Computed values

We ran B3LYP-D4/C-PCM with no outer waters on aqueous [VO(O2)(H2O)4]⁺ (distorted pentagonal bipyramidal, singlet, ligand bound by 2 O; ligand, in any protonation state: peroxide) and found that its interatomic distance from V to the ligand's O donor atom is 1.848 angstrom, its V–oxo bond length is 1.576 angstrom, its shortest V–OH2 bond length is 2.089 angstrom and its longest V–O(aqua) distance is 2.269 angstrom.